{"compound": "Si(100)-(2×1) with one OH and one H coadsorbed on each dimer in a non-alternating arrangement along the row", "system": "surface O atom (bonded to H and Si, and to Al of the adsorbate; donating an H bond to O; level with the adsorbate-free surface's top heavy atom) beside intact adsorbed AlEt3, coverage 0.85 per nm²", "method": "HSE06 ΔSCF on r2SCAN+rVV10 geometries", "remark": "its lab check passed, but had no case like this", "O 1s core-electron binding energy (CEBE) from the adsorbate-free substrate's vacuum level on a scale anchored to one measured line [eV]": 537.32}
{"compound": "a-Si₃N₄ with 4.3 NH₂/nm² and 4.3 NH/nm²", "system": "S atom (in CH3O3S; bonded to 3 O and C) of reacted MeSO3H (split into CH3O3S (on Si) and H (on N)), coverage 0.86 per nm²", "method": "HSE06 ΔSCF on r2SCAN+rVV10 geometries", "remark": "not checked against measurements; one small patch, and a learned potential made the glass; the surface is metastable, as it has a lower form; other products may be lower", "S 2p3/2 BE shift relative to S coordinated to 3 O and one C in methanesulfonic acid (MSA) vapor [eV]": -1.65}
{"compound": "gas-phase reaction e + SbCl₂(NCO) → NCO⁺ + SbCl₂ + 2e", "method": "ωB97M-V//ωB97X-D3(BJ)", "remark": "not checked against measurements", "thermodynamic energy threshold E_thr at 0 K [eV]": 14.98}
{"compound": "amorphous Al2O3 with 7.2 OH per nm²", "system": "reaction SiH3(nBu) → SiH2(nBu)* + H* (SiH3(nBu) = butylsilane), 1.11 nm² cell, gas at 10 Pa", "method": "transition-state theory on HSE06-D3(BJ)//r2SCAN+rVV10", "remark": "r2SCAN+rVV10 missed its lab check on sticking probabilities; includes a surface proton's move; one patch of a glass that a learned potential made; the product can fall back, so it assumes a further step that takes 1 s; the product is barely a minimum; the slab has a lower form; with estimated vibrations", "base-10 logarithm of the per-site net rate in s⁻¹ at 150 °C, assuming no competing reactions": -16.6, "base-10 logarithm of the per-site net rate in s⁻¹ at 250 °C, assuming no competing reactions": -16.4, "base-10 logarithm of the per-site net rate in s⁻¹ at 350 °C, assuming no competing reactions": -16.3, "base-10 logarithm of the per-site net rate in s⁻¹ at 450 °C, assuming no competing reactions": -16.2}